First-principles data

When Si(NH₂)₂(OH)-N(SiH₃)₂ (silicon nitride cluster model) + H₃PO₄ in water at the first intermediate of Si-N cleavage (3 further explicit waters, etchant at 1 mol/L, associative path; at this point: adduct) is calculated with ωB97M-V/SMD//B3LYP-D4, the WBI(Si–N_leaving) is 0.70, the partial charge on the central Si from IAO population analysis is 1.75 e and the IAO atomic charge on the departing N atom is -1.34 e.

When the fifth transition state in the aqueous cleavage of the Si-N bond of Si(NHSiH3)2F-NHSiH3 (a cluster model of silicon nitride) by water (helped by H2SO4) (3 further explicit waters, etchant at 1 mol/L, its parts already together, associative path; at this point: Si-O breaks) is calculated with ωB97M-V/SMD//B3LYP-D4, the WBI(Si–N_leaving) is 0.70, the partial charge on the central Si from IAO population analysis is 1.79 e and the IAO atomic charge on the departing N atom is -1.20 e.

When the second transition state in the aqueous cleavage of the Si-N bond of Si(NH2)3-N(SiH3)2 (a cluster model of silicon nitride) by water (helped by ethylenediamine) (3 further explicit waters, etchant at 1 mol/L, associative path; at this point: H transfer) is calculated with ωB97M-V/SMD//B3LYP-D4, the WBI(Si–N_leaving) is 0.65, the partial charge on the central Si from IAO population analysis is 1.68 e and the IAO atomic charge on the departing N atom is -1.32 e.

We ran ωB97M-V/SMD//B3LYP-D4 on the third intermediate in the aqueous cleavage of the Si-N bond of SiF3-NH2 (a cluster model of silicon nitride) by HF2⁻ (3 further explicit waters, etchant at 1 mol/L, associative path; at this point: adduct) and found that its WBI(Si–N_leaving) is 0.44, its partial charge on the central Si from IAO population analysis is 1.98 e, its IAO atomic charge on the departing N atom is -0.77 e and its WBI(Si–O, new bond) is 0.45.